Computed values

the reaction CH3CH2C(O)CHCHCCHCH* + O* → CH3CH2C(O)CCHCCHCH* + OH* on Mo(110) by harmonic transition-state theory on optB88-vdW//rev-vdW-DF2 (remark: the same calculation in rev-vdW-DF2 missed its lab check on barriers) => log10 of the forward rate constant in s⁻¹ at 200 °C, per site at unit coverages -1.4, log10 of the forward rate constant in s⁻¹ at 300 °C, per site at unit coverages 1.2, log10 of the forward rate constant in s⁻¹ at 400 °C, per site at unit coverages 3.0, log10 of the reverse rate constant in s⁻¹ at 300 °C, per site at unit coverages 6.5
extra Zn atom in hydrogenated amorphous silicon carbide (SiC:H) with 42% H, charge state 0, averaged over the lowest-energy site in each cell by r2SCAN meta-GGA (remark: this method missed its lab check; the glass is a bond-switching model) => separation of the zinc atom from its closest neighbor 1.65 Å
MoP (P-6m2), free-standing 3.02 nm thick (0001) film, 19 atomic layers, both faces P-terminated, 300 K, current along [11-20] by PBEsol on rescaled r²SCAN geometries (remark: not checked against measurements) => width-normalized ballistic conductance 22.0 G₀/nm, ballistic conductance per unit cross-sectional area 0.568 ×10¹⁵ S/m², specific ballistic conductance (G/A) divided by its bulk value 0.905, conductivity relative to bulk at the same constant relaxation time 0.679
non-crystalline In–Ga–Zn oxide with [In]:[Ga]:[Zn] = 1:1:4, O atom (neighbours Zn at 1.98 Å (which has 4 O), Zn at 2.00 Å (4 O), Zn at 2.01 Å (3 O), Zn at 2.09 Å (4 O); 2.47 Å from the defect) at an O vacancy (charge +1; the missing O was bonded to 3 Zn; nearest metals Zn at 1.9 Å, Zn at 1.9 Å, Zn at 2.5 Å, Zn at 3.0 Å and Zn at 3.0 Å) by r2SCAN meta-GGA (remark: a learned potential made the glass; it may ionize in a larger cell; this form is never the stable one in HSE06) => s-projected atomic spin population (PAW sphere) 0.008 electrons, p-electron spin moment of the atom within its PAW sphere 0.025 electrons
Ir(111) with adsorbed CH3CH2NHCH3 by detailed balance with unit sticking on rev-vdW-DF2 (remark: this method missed its lab check on binding energies) => log10 k_des (s⁻¹) at 200 °C 1.9, log10 k_des (s⁻¹) at 300 °C 4.6, log10 k_des (s⁻¹) at 400 °C 6.5
Cu2O(100) slab with 5.6 bridge-bonded OH per nm² (native Cu oxide model), reaction TiCl4 → TiCl3* + Cl* (with one of the surface's OH pulled off it and onto the Ti, so that the unit has no bond to the surface), 10 Pa gas pressure, 1.43 nm² cell by transition-state theory on optB88-vdW//r²SCAN+rVV10 (remark: r2SCAN+rVV10 missed its lab check on sticking probabilities; a product has no bond to the surface, and might desorb; includes a rearrangement of the surface; the product can fall back, so it assumes a further step that takes 1 s) => log10 of the net rate per site in s⁻¹ at 150 °C, for this reaction in the absence of competing ones 4.3, log10 of the net rate per site in s⁻¹ at 250 °C, for this reaction in the absence of competing ones 2.8, log10 of the net rate per site in s⁻¹ at 350 °C, for this reaction in the absence of competing ones 0.4, log10 of the net rate per site in s⁻¹ at 450 °C, for this reaction in the absence of competing ones -1.3
ZrN (Fm-3m), free-standing 0.4 nm thick (111) film, 3 atomic layers, both faces Zr-terminated, 300 K, current along [10-1] by RPBE on rescaled r²SCAN geometries (remark: not checked against measurements) => Sharvin conductance per unit width with EF shifted by -0.2 eV 6.27 G₀/nm, Sharvin conductance per unit width with EF shifted by -0.1 eV 5.58 G₀/nm, Sharvin conductance per unit width with EF shifted by +0.1 eV 5.68 G₀/nm, Sharvin conductance per unit width with EF shifted by +0.2 eV 6.43 G₀/nm
(benzene)(1,3-cyclohexadiene)ruthenium adsorbed on amorphous SiO2 with 4.1 OH per nm², non-dissociative adsorption, θ = 0.69 nm⁻² by ωB97M-V//r²SCAN+rVV10 (remark: the same calculation in r2SCAN+rVV10 missed its lab check; one small patch, and a learned potential made the glass; the surface is metastable, as it has a lower form) => ΔE_ads (negative means binding) -1.16 eV
Co(0001) with adsorbed N(CH3)3 by RPBE//rev-vdW-DF2 (remark: the same calculation in rev-vdW-DF2 missed its lab check) => binding energy to the surface (negative if bound) 0.08 eV, reaction energy to form it from the gases CH4, NH3 and H2 3.24 eV
Mo3Si-on-Mo3Si(110) thermal ALD (Si-terminated starting surface, MoCl4 pulse then SiH3N(CH3)2 pulse), doses: 10 Pa for 2 s then 100 Pa for 10 s, with 5 s purges by a mean-field microkinetic model on RPBE//rev-vdW-DF2 (worse than guessing on published processes) (remark: this model missed its lab check; some by-products' volatility is assumed; saturation is unsure, as dense layers rebuild the surface; self-limited growth, off the film's composition; the amount may depend on the film's assumed reach) => net Mo loading per cycle at T = 200 °C 7.0 atoms/nm², net Si loading per cycle at T = 200 °C 14 atoms/nm², net Mo loading per cycle at T = 300 °C 7.3 atoms/nm², net Si loading per cycle at T = 300 °C 15 atoms/nm², net Mo loading per cycle at T = 400 °C 6.5 atoms/nm², net Si loading per cycle at T = 400 °C 13 atoms/nm²
monoclinic zirconium oxide (No. 14), Zr-site Al, charge +1, spin 1, about C1 symmetry, nucleus: O with 1 Al at 2.00 Å and 3 Zr at 2.13 to 2.36 Å, 2.89 Å from the atom with the most spin by HSE06 hybrid DFT (remark: a lower, rearranged state exists) => atomic p spin population ρp (PAW sphere) 0.040 electrons
SiIN(C(CH3)(NCH3))(CH3)* → Me-amd* + SiI* on Si-terminated RhSi(011) (MnP-type, b < a < c), Me-amd: N,N'-dimethylacetamidinate by RPBE//rev-vdW-DF2 (remark: not checked against measurements) => reaction energy with each species adsorbed separately -0.01 eV
disordered RuO2 layer on Ru(0001), with 3.8 OH per nm² (a model of ruthenium's native oxide), reaction SiMe3(NMe2) → C5H14NSi* + H* (by C-H scission; SiMe3(NMe2) = (dimethylamino)trimethylsilane), 1.57 nm² cell, gas at 10 Pa by transition-state theory on rev-vdW-DF2//r²SCAN+rVV10 (remark: this method missed its lab check on sticking probabilities; includes a change of the surface's moments; includes a rearrangement of the surface; its electronic state is in doubt; one patch of a glass that a learned potential made; with estimated vibrations) => log10 of the forward rate constant from the adsorbed state (s⁻¹) at 250 °C 3.9
clean Cu(111) surface, reaction MoO2Cl2 → MoO2Cl* + Cl* at a full inhibitor layer of ethanol (bound by EtOH → C2H5O* + ½ H2; 4.7 per nm²), less one molecule per cell,, 10 Pa gas pressure, 1.48 nm² cell by transition-state theory on optB88-vdW//r²SCAN+rVV10 (remark: not checked against measurements; the inhibitors move aside, over an unknown barrier; the product can fall back, so it assumes a further step that takes 1 s; with estimated vibrations) => log10 of the net rate per site in s⁻¹ at 250 °C, for this reaction in the absence of competing ones -0.4, log10 of the net rate per site in s⁻¹ at 400 °C, for this reaction in the absence of competing ones -3.1, log10 of the net rate per site in s⁻¹ at 550 °C, for this reaction in the absence of competing ones -4.8
amorphous In-Ga-Zn oxide (In:Ga:Zn = 2:1:1), Ga atom (bonded to 4 O; 2.34 Å from the defect) at interstitial H (charge -1; as a hydroxyl; nearest metals Ga at 2.3 Å, Ga at 2.4 Å, Zn at 2.6 Å, Zn at 2.6 Å and Zn at 2.6 Å) by r2SCAN meta-GGA (remark: not checked against measurements; a learned potential made the glass; it may ionize in a larger cell; metals trap two of the electrons, and in HSE06 such forms are almost never as stable as charge +1; without the cell's charged background, about 0.2 eV higher per unit of positive charge; with the core hole its sign may differ) => initial-state Ga 1s core-level shift (CLS) from the mean Ga binding energy in the defect-free film 0.22 eV, initial-state gallium 1s core-electron binding energy minus that of the same atom without the defect -0.01 eV
the reaction CH3NC* → CH3N* + C* on Al-terminated RuAl(100) by RPBE//rev-vdW-DF2 => Ea from the adsorbed reactant 1.31 eV
gas-phase reaction ZnMe2(PH3) → ZnMe2 + PH3 by ωB97M-V//PBE0-D3(BJ) in PySCF (remark: not checked against measurements; a ligand is only loosely held) => bond dissociation energy at 298 K (as an enthalpy) 7.7 kJ mol⁻¹
substitutional Cl_N in the a-HfO2-based stack between TiN(001) electrodes, O excess 5.2 nm⁻², electrode surface layer at interface 1, local coordination 1×Hf + 5×Ti, areal concentration 8.6×10¹³ cm⁻² by DFT (PBEsol) (remark: one site in one model; includes another atom's leaving its site; another form of the defect shifts it differently; only its sign was checked against measurements) => change in electron barrier height, ΔΦB,n (positive = higher EWF) -0.27 eV
Si–Ge bond cleavage in SiH(GeH3)2-GeH3 (a cluster model of SiGe) by HF in aqueous solution, associative pathway, 3 additional explicit waters, etchant concentration 1 mol/L by LC-ωPBE-D3(BJ)/SMD//B3LYP-D4 (remark: this method missed its lab check) => ΔG of the reactant complex vs. separated reactants (25 °C) 27.5 kJ mol⁻¹, ΔG(INT1, adduct) at 25 °C relative to separated reactants 89.9 kJ mol⁻¹, relative Gibbs energy of TS2 (Si-Ge cleavage and H transfer, 25 °C, separated reactants = 0) 122.6 kJ mol⁻¹, Gibbs free energy of the second intermediate (bond cleaved, new group on the central atom) relative to the separated reactants at 25 °C 115.4 kJ mol⁻¹, relative free energy of the product complex (PC) at 25 °C, with the sum of the isolated reactants set to zero -22.2 kJ mol⁻¹
amorphous Si3N4 film surface with NH2 and NH site densities of 4.3 and 4.3 nm⁻², respectively, reaction N-H* + SiH(NMe2)3 → N-Si(NMe2)3* + H2 (SiH(NMe2)3 = tris(dimethylamino)silane), surface cell area 1.16 nm² by r²SCAN+rVV10 (remark: this method missed its lab check on barriers; its edge-sharing tetrahedra may be unusually reactive; one patch of a glass that a learned potential made; the adsorbed and transition states count from slightly different forms of the surface; the slab has a lower form) => activation energy Ea referenced to the adsorbed state 1.84 eV
monolayer NbOBr2 (NbOI2 type), +4% isotropic in-plane strain, all dipoles reversed in unison, cell fixed along the path by HSE06 on r²SCAN+rVV10 geometries (remark: not checked against measurements; not at this method's own saddle) => switching barrier 234.14 meV per 8-atom cell
sapphire (aluminium oxide), interstitial Na atom, each chemical potential set to the energy per atom of the pure element by r²SCAN with HSE06 band edges (remark: a lower state may be missing; not checked against measurements) => defect formation energy at mid-gap 3.36 eV, favoured charge state with the Fermi energy at the middle of the band gap 1 e
interstitial W in amorphous W39Si23N38, largest interstitial voids as initial sites, relaxed, arithmetic mean over sites by r2SCAN meta-GGA (remark: not checked against measurements; a learned potential made the glass; the glass settled further at some sites) => formation energy with μ_W = E(bulk W) 0.49 eV
[IrCl(H2O)5]²⁺(aq), octahedral, spin multiplicity 1 by B3LYP-D4/C-PCM with no outer waters (remark: a structure keeps a stray imaginary mode) => harmonic frequency of the highest-energy normal mode 3765 1/cm